Calculated properties

We ran PBEsol on random substitution of aluminum by argon in cubic AlNi (Pm3̄m) (12% of Al sites, equivalent to 6.1 per 100 total lattice sites) (remark: the lattice partly rebuilt itself on relaxing; a cell changed shape, which a film might not allow) and found that its density is 5.58 g/cm³ and its volume change from the perfect crystal with as many sites (uncertain by 0.5 points or more) is 11.4 %.